DFT results

the polar Pca2₁ phase of ZrO2 with 6.25 cat.% Ge ((111) film with ε_xx = ε_yy = -1% in the film plane, one Zr30Ge2O64 SQS supercell, all polar units switched together via the tetragonal phase) was studied in HSE06 on r²SCAN+rVV10 geometries (remark: not checked against measurements; the path passes a structure below both polar states), where its ferroelectric switching barrier equals 11.6 meV per formula unit.
Within HSE06 on r²SCAN+rVV10 geometries, polar Pca2₁ ZrO2 containing B on 6.25% of cation sites together with compensating O-site vacancies on 1.56% of O sites (no applied stress, one quasirandom Zr30B2O63 supercell, single-domain homogeneous reversal by way of the T phase (P4_2/nmc)) (remark: not checked against measurements; the saddle didn't fully converge; the band's highest image may be no saddle; the tetragonal structure is distorted) is found to have a ferroelectric switching barrier of 70.5 meV per formula unit.
Within r²SCAN+rVV10, wurtzite AlN co-doped with Mg (4.17% of cation sites) and V (2.08% of cation sites) (stress-free, one Al45Mg2VN48 SQS, most favourable unconstrained ferroelectric reversal path identified in a cell of 48 f.u.) (remark: not checked against measurements) is found to have a ferroelectric switching barrier of 87.9 meV per formula unit.
w-AlN:B with B at 25% of cation sites, located in every other (0001) cation plane (mechanically free, Al36B12N48 cell, lowest of the unconstrained pathways found for reversing the polarization of 48 formula units) was studied in HSE06 on r²SCAN+rVV10 geometries (remark: not checked against measurements), where its ferroelectric switching barrier equals 69.0 meV per formula unit.
Within r²SCAN+rVV10, polar Pca2₁ HfO2 containing In on 12.5% of cation sites together with compensating O-site vacancies on 3.12% of O sites (no applied stress, one quasirandom Hf28In4O62 supercell, single-domain homogeneous reversal by way of the T phase (P4_2/nmc)) (remark: not checked against measurements; the tetragonal structure is no minimum here, so the path may pass by others) is found to have a ferroelectric switching barrier of 65.2 meV per formula unit, a reaction energy of polarization switching, E_final − E_initial, without dopant rearrangement of 33.5 meV per formula unit and a spontaneous polarisation along c, taken as half the switched charge of 42.8 μC cm⁻².
the polar Pca2₁ phase of ZrO2 with 6.25 cat.% Ce (uniform switching with polar-spacer interchange, (001) film, ε_biax = -1%, one quasirandom Zr30Ce2O64 cell) was studied in r2SCAN (remark: not checked against measurements), where its ferroelectric switching barrier equals 33.2 meV per formula unit, its reaction energy of polarization switching, E_final − E_initial, without dopant rearrangement equals 0.0 meV per formula unit and its spontaneous polarisation along c, taken as half the switched charge equals 52.3 μC cm⁻².
polar orthorhombic (Pca21) Hf0.5Zr0.5O2 with Ti on 6.25% of the cation sites ((001) film at -1% biaxial strain, one quasi-random Hf15Zr15Ti2O64 cell, uniform polarization reversal with the polar and spacer layers swapping roles) was studied in PBEsol (remark: not checked against measurements), where its ferroelectric switching barrier equals 61.0 meV per formula unit, its reaction energy of polarization switching, E_final − E_initial, without dopant rearrangement equals 0.0 meV per formula unit and its spontaneous polarisation along c, taken as half the switched charge equals 58.2 μC cm⁻².
the polar Pca2₁ phase of Hf0.5Zr0.5O2 with 6.25 cat.% Ce ((111) film, equibiaxial strain +1%, one SQS realization (Hf15Zr15Ce2O64), lowest unconstrained path found for polarization switching in 32 f.u.) was studied in r²SCAN+rVV10 (remark: not checked against measurements; its saddle is one of uniform reversal), where its ferroelectric switching barrier equals 44.7 meV per formula unit.